Simulation summary

Co2NiSi6(100) surface [I4/mmm], 5.7 Å slab / PBEsol / density of electronic states g(E) within roughly 0.2 eV on either side of the Fermi level: 0.492 states/eV per atom
Ga2BP3 [Cc], neutral P vacancy (VP) (site 3 of 3), 36-site supercell / LDA / maximum host-atom displacement Δr_max: 0.525 Å
MgZnGe2O6 [Cm] / PBEsol / average distance between Mg and its 4 nearest neighbours: 1.963 Å / average distance between Zn and its 4 nearest neighbours: 2.080 Å
orthorhombic tridymite (SiO2) [C2221], (110) surface, 13.1 Å slab / PBE / specific surface energy: 1.76 J/m²; vs observed: SiO2 (phase not stated): mean surface energy = 0.287 J/m²